{"formula": "Lu5In", "sg": "P4/mmm", "xc": "optB88-vdW", "formation energy per atom [eV per atom]": -0.1}
{"formula": "Mn3NiAs", "sg": "P-4m2", "xc": "r²SCAN", "formation energy per atom [eV per atom]": 0.2}
{"formula": "Y2ZrN3", "sg": "I4/mmm", "xc": "BEEF-vdW", "formation energy per atom [eV per atom]": -1.7}
{"formula": "BeZnPb2SbPAs2", "sg": "P1", "xc": "r²SCAN", "formation energy per atom [eV per atom]": -0.1}